First-principles data

compound  system  theory  remark  lower limit of log10 of the uptake-rate ratio Cu(111)/HfO2 at 150 °C  lower limit of log10 of the uptake-rate ratio Cu(111)/HfO2 at 250 °C  upper limit of log10 of the uptake rate on Cu(111) over that on HfO2 at 150 °C  upper limit of log10 of the uptake rate on Cu(111) over that on HfO2 at 250 °C
bare Cu(111) vs. a-HfO2 (6.7 OH/nm²)  initial uptake of dichlorobis(cyclopentadienyl)hafnium after the inhibitor (dimethylamino)trimethylsilane (100 Pa; a layer with a one-molecule gap in each cell wherever it stays), partial pressure of the precursor: 10 Pa  transition-state theory on r2SCAN+rVV10 (no better than guessing on published processes)  this method missed its lab check on sticking probabilities; first steps on ideal surfaces, not a film's selectivity; one patch of a glass that a learned potential made; the limits are for a further step that takes 1 s or no time; this approach missed its lab check on selectivity; uptake on Cu(111) may be too high; uptake on HfO2 is rough  6.3  3.1  9.4  8.4